Simulation summary

| Formula | Symmetry | Functional | Cell volume per atom [Å³ per atom] |
|---|---|---|---|
| Ta2Nb9 | C2/m | r²SCAN | 18.0 |
| Ni4Fe3 | Immm | PET-OMat-S (machine-learned potential) | 11.2 |
| MoNb2TaAs4 | P1 | optPBE-vdW | 17.6 |
| Zn2HgMgSe4 | I-4 | r²SCAN | 25.1 |